Calculated properties

Task: estimate the PBE result for TlGeN₂ [P6₃/mmc].
Answer: density of states within about 0.2 eV of the Fermi level 0.334 states/eV per atom

Q: What does PW91 give for ordered In₀.₅Ga₀.₅As [P4/mmm] (cell parameters taken from InGaSb₂)?
A: The density of states within about 0.2 eV of the Fermi level is 0.429 states/eV per atom and the mean Fermi velocity is 8.277 10⁵ m/s.

Task: estimate the r²SCAN result for Hg₄CBr₄ [I4/mmm] (remark: doubtful).
Answer: density of states within about 0.2 eV of the Fermi level 0.135 states/eV per atom

Task: estimate the PBEsol result for In₂NP [R3m].
Answer: density of states within about 0.2 eV of the Fermi level 0.130 states/eV per atom

Task: estimate the PBEsol result for WSiC₂ [R3m].
Answer: density of states within about 0.2 eV of the Fermi level 0.395 states/eV per atom, mean Fermi velocity 3.426 10⁵ m/s, Drude plasma energy (mean over directions) 3.591 eV, Drude plasma energy (in the basal plane) 3.870 eV, Drude plasma energy (along c) 2.955 eV and resistivity times mean free path, ρλ (mean over directions) 15.59 10⁻¹⁶ Ω m²

Q: What does LDA give for PbGe [F4̄3m] (+1.6% [111] uniaxial strain, lateral dimensions fixed)?
A: The density of states within about 0.2 eV of the Fermi level is 0.171 states/eV per atom, the mean Fermi velocity is 8.267 10⁵ m/s, the energy relative to the unstrained cell is 2.088 meV/atom and the uniaxial stress, positive in tension is 1.350 GPa.

Q: What does PBE give for HfPtS₂Te₂ [Pm]?
A: The density of states within about 0.2 eV of the Fermi level is 0.155 states/eV per atom.

Q: What does LDA give for CdSnO2 [P-6m2]?
A: The density of states within about 0.2 eV of the Fermi level is 0.227 states/eV per atom.